compound & case & theory & remark & core-level Ti 2p3/2 binding-energy shift (relative to Ti bonded to 4 Cl in gaseous TiCl4) [eV] & initial-state part of the Ti 2p3/2 shift (relative to Ti bonded to 4 Cl in gaseous TiCl4) [eV] \\
\hline
anatase TiO₂(001) hydroxylated to 4.7 terminal OH groups/nm² & Ti atom (in Cl3Ti; bonded to 3 Cl, and to 2 O of the surface) of the adsorbed product of the step O-H* + TiCl4 → O-TiCl3* + HCl, areal coverage of 0.78 per square nanometer & r²SCAN ΔSCF on r²SCAN+rVV10 geometries & not checked against measurements; the real surface's full reconstruction is left out; the product may have lower forms; less sure for a transition metal in a compound & -1.89 & -0.62 \\